Computed values

Compound & Space group & Method & Result \\
\hline
potassium nickel tin arsenide (KNi2SnAs) & P3m1 & r2SCAN meta-GGA & crystallographic density D_x 5.19 g/cm3; cohesive energy per atom 3.44 eV atom⁻¹; DOS at the Fermi level 0.364 per eV per atom \\
thallium indium arsenide (Tl4InAs3) & Pc & r2SCAN+rVV10 & crystallographic density D_x 8.32 g/cm3; cohesive energy per atom 2.66 eV atom⁻¹; DOS at the Fermi level 0.04 per eV per atom \\
sulvanite Cu3NbTe4 & P-43m & r2SCAN meta-GGA & V/N 26.5 Å^3/atom \\
PdAuF5 & Cm & r2SCAN meta-GGA & V/N 16.0 Å^3/atom \\
RbAuCO3 & Fmmm & HSE06+D3 & calculated VBM–CBM gap 2.26 eV \\
barium scandium oxide (Ba3Sc4O9) & R-3 & r2SCAN meta-GGA & formation energy -3.52 eV atom⁻¹ \\
rubidium bromide (RbBr3) & Pnma & r2SCAN+rVV10 & total magnetic moment per atom 0.00 μB/atom \\
calcium neptunium fluoride (CaNpF5) & Cc & r2SCAN meta-GGA & V/N 12.8 Å^3/atom \\
Cs3Sr2Br2Cl5 & I4/mmm & r2SCAN0 & calculated min. direct gap 6.86 eV; crystallographic density D_x 3.23 g/cm3; energy above the convex hull of competing phases 9 meV atom⁻¹ \\
intermetallic AuGa & P6_3/mmc & r2SCAN meta-GGA & total magnetic moment per atom 0.00 μB/atom \\
lutetium cobalt boride (LuCo4B4) & P4_2/nmc & r2SCAN meta-GGA & crystallographic density D_x 8.92 g/cm3; energy above the convex hull of competing phases -10 meV atom⁻¹; DOS at the Fermi level 0.33 per eV per atom \\
Cr3Fe3GeAs2 & P-62m & DFT (PBE) & max. atomic moment 2.51 μ_B; μ_0M_s 0.00 T; spin polarization ratio at the Fermi energy (absolute value) 0.0 %; lowest energy among non-FM spin configurations, referenced to FM -59 meV per magnetic atom \\